Computed values

AgCu$_2$La (R$\bar{3}$m, rhombohedral) / r2SCAN / quadrupole coupling size (Cu) 37.3 MHz / highest NQR line (Cu) 18.7 MHz / field gradient Vzz (Ag) 12.4 ×10²¹ V/m² / field gradient's asymmetry (Ag) 0.00
Mo$_2$Ba$_3$O$_6$N$_2$ (R$\bar{3}$m, rhombohedral) / r2SCAN / quadrupole coupling size (O) 2.61 MHz / highest NQR line (O) 0.783 MHz / field gradient Vzz (N) -3.09 ×10²¹ V/m² / field gradient's asymmetry (N) 0.00 / quadrupole coupling size (N) 1.53 MHz / highest NQR line (N) 1.14 MHz
Ga$_2$Ni$_2$Ca (I4/mmm, tetragonal) / r2SCAN / quadrupole coupling size (Ni) 8.30 MHz / highest NQR line (Ni) 4.15 MHz / field gradient Vzz (Ga) 2.26 ×10²¹ V/m² / field gradient's asymmetry (Ga) 0.00 / quadrupole coupling size (Ga) 9.35 MHz / highest NQR line (Ga) 4.67 MHz
Zn$_2$SrGe$_2$ (C2/m, monoclinic) / r2SCAN / quadrupole coupling size (Zn) 4.40 MHz / highest NQR line (Zn) 1.18 MHz / field gradient Vzz (Ge) 8.39 ×10²¹ V/m² / field gradient's asymmetry (Ge) 0.23 / quadrupole coupling size (Ge) 39.8 MHz / highest NQR line (Ge) 6.60 MHz
HfTa5B4 (P4/m) / r2SCAN / quadrupole coupling size (B) 0.190 MHz / highest NQR line (B) 0.108 MHz
Zn$_3$Cs$_2$O$_4$ (Ibam, orthorhombic) / r2SCAN / quadrupole coupling size (O) 2.09 MHz / highest NQR line (O) 0.617 MHz
C$_6$N$_4$S$_2$Cl$_2$ (P2$_1$/c, monoclinic) / r²SCAN+rVV10 / quadrupole coupling size (Cl) 73.1 MHz / highest NQR line (Cl) 36.7 MHz
RuNb$_2$Si$_2$ (P4/mbm, tetragonal) / r2SCAN / quadrupole coupling size (Ru) 7.26 MHz / highest NQR line (Ru) 2.18 MHz / field gradient Vzz (Si) 2.72 ×10²¹ V/m² / field gradient's asymmetry (Si) 0.67
PdCa$_2$Sb (P2$_1$/m, monoclinic) / r²SCAN+rVV10 / quadrupole coupling size (Sb) 70.1 MHz / highest NQR line (Sb) 20.4 MHz
ScHf2Ni3 (P4/mmm) / r2SCAN / quadrupole coupling size (Hf) 384 MHz / highest NQR line (Hf) 82.4 MHz
VMnF$_6$ (P$\bar{1}$, triclinic) / r²SCAN+U / quadrupole coupling size (V) 13.7 MHz / highest NQR line (V) 2.92 MHz
Na2Sc2NpS6 (C2/m) / r2SCAN / quadrupole coupling size (Sc) 3.22 MHz / highest NQR line (Sc) 0.677 MHz
SnRuLa (C2/m, monoclinic) / r2SCAN / quadrupole coupling size (Ru) 183 MHz / highest NQR line (Ru) 52.4 MHz / field gradient Vzz (Sn) -18.0 ×10²¹ V/m² / field gradient's asymmetry (Sn) 0.85
BaCuO2 (Cmcm) / r2SCAN / quadrupole coupling size (Cu) 10.6 MHz / highest NQR line (Cu) 5.69 MHz / field gradient Vzz (O) -7.82 ×10²¹ V/m² / field gradient's asymmetry (O) 0.30 / quadrupole coupling size (O) 4.84 MHz / highest NQR line (O) 1.43 MHz
Mg2Zn2Al (P4/mbm) / r2SCAN / quadrupole coupling size (Zn) 4.60 MHz / highest NQR line (Zn) 1.25 MHz / field gradient Vzz (Al) 2.79 ×10²¹ V/m² / field gradient's asymmetry (Al) 0.00 / quadrupole coupling size (Al) 9.90 MHz / highest NQR line (Al) 2.97 MHz
PdRh$_4$Ru$_2$ (R$\bar{3}$m, rhombohedral) / r2SCAN / quadrupole coupling size (Pd) 41.9 MHz / highest NQR line (Pd) 12.6 MHz